formula & space group & system & theory & remark & highest zone-center phonon frequency [cm⁻¹] \\
\hline
Ga3InP3Sb & R3m & - & GAM & without LO-TO splitting & 349 \\
AgSn2Te3 & Immm & +3% uniaxial deformation along [010] & DFT-PBEsol & without LO-TO splitting & 123 \\
CaNiRhSn2 & I-4m2 & - & DFT-PBEsol & without LO-TO splitting & 235 \\
Au2Si2Y & I4/mmm & same cell size and shape as YCu2Si2 & DFT-PBEsol & without LO-TO splitting & 654 \\
Au2Nb & P6/mmm & - & DFT-PBEsol & without LO-TO splitting & 177 \\
Cr2Fe & P-3m1 & at 2.5 GPa & SevenNet-l3i5 (machine-learned potential) & without LO-TO splitting & 329 \\
CoHf4Ru & I422 & - & DFT-r2SCAN & without LO-TO splitting & 250 \\
Ba2InO6Ta & Fm-3m & - & DFT-r2SCAN & without LO-TO splitting & 817 \\
FeNi2Te4 & C2/m & +2% isotropic strain within the (001) plane & CHGNet 0.3.0 (machine-learned potential) & without LO-TO splitting & 189 \\
AlCoLiV & F-43m & - & vdW-DF-cx & without LO-TO splitting & 507 \\
Cl2HfI4K2 & C2/m & - & DFT-r2SCAN & without LO-TO splitting & 295 \\
CuTa2 & P21/m & - & DFT-r2SCAN & without LO-TO splitting & 213 \\
Ag3RbTe2 & P-3m1 & - & DFT-PBEsol & without LO-TO splitting & 230 \\
Bi2LaLi3 & P-3m1 & - & DFT-r2SCAN & without LO-TO splitting & 348 \\
Ag2CaP & Cm & - & DFT-r2SCAN & without LO-TO splitting & 333 \\
Cr3Si & Fm-3m & +0.8% uniaxial deformation along [001] & SevenNet-0 (machine-learned potential) & without LO-TO splitting & 320 \\